## second intermediate in the aqueous oxidation of the Ga-As bond of Ga(OH)2(H2O)-AsH2 (a cluster model of GaAs) by HO2⁻, 3 further explicit waters, etchant at 1 mol/L, multistep oxidation; at this point: with the bond whole and no new group other than water on the metal after the oxidant has split
B3LYP-D4/C-PCM results
Ga-As distance (bond to the leaving group): 2.495 Å

## the first transition state in the aqueous oxidation of the Ga-As bond of Ga(OH)2(H2O)-AsH2 (a cluster model of GaAs) by H2O2 with H3O⁺, 3 further explicit waters, etchant at 1 mol/L, its parts already together, multistep oxidation; at this point: Ga-O forms and H transfer
B3LYP-D4/C-PCM results
Ga-As distance (bond to the leaving group): 2.427 Å
magnitude of the imaginary frequency: 136 cm-1
Ga-O distance (forming bond): 2.123 Å
angle between the forming bond and the bond to the leaving group: 99 degrees